First-principles data

With PET-OMat-S+D3(BJ) (machine-learned potential), we obtain for In₃PAs₂ (112̄0) [P3m1] (film 8.6 angstroms in thickness) a surface energy γ of 0.68 J/m2. With PET-OMAD-S (machine-learned potential), we obtain for a neutral Ge interstitial in GeSi7 [R3] (32-atom cell, Si-rich) a formation energy of 1.71 eV. Calculations on MoSeTe [Pm] with PBE (remark: doubtful: it includes the strain energy of another functional's geometry) yield a formation energy from the elements of -0.38 eV atom⁻¹. With HSE06@PBE, we obtain for an ultrathin sheet of PbSnO₂ [P4/nmm] (4-layer-thick film) an ionisation energy of 5.16 eV. Calculations on a Ca_W× center (site 2 of 2) in W₂CaBaO₈ [I4̄] (24-atom supercell, elemental reference states) with LDA (remark: doubtful: it includes the strain energy of another functional's geometry) yield a formation energy of 6.57 eV. Calculations on AuCoSb₄ (110) [P2/m] (film 9.5 angstroms in thickness) with PBE yield a density of states within about 0.2 eV of the Fermi energy of 0.367 states/eV per atom. Calculations on a sheet of In3Se2S [Cm] (1 layer) with optB88-vdW (remark: doubtful) yield a hole effective mass (harmonic mean over directions) of 3.469 m_e. With RPBE, we obtain for PbCa₂F₆ (101̄0) [P3̄m1] (film 3.5 angstroms in thickness) (remark: doubtful: it includes the strain energy of another functional's geometry) a surface energy γ of 0.42 J/m2. Calculations on a B_Ge center (site 2 of 2) in ZnMgGe₂O₆ [R3] (1 out of 8) with PBE yield a total magnetic moment per cell of 1 μ_B and a maximum atom-resolved spin moment of 0.252 μ_B. With HSE06, we obtain for an ultrathin sheet of 3R-molybdenum diselenide (2-layer-thick film) (remark: doubtful) an ionisation energy of 5.47 eV. Calculations on NiCoGe₂ (010) [Pmn2₁] (film 5.3 angstroms in thickness) with PBEsol yield a calculated band gap E_g of 0.00 eV. With vdW-DF-cx, we obtain for an ultrathin sheet of Pb₃GeSe₄ (remark: doubtful) an electron affinity χ of 3.04 eV.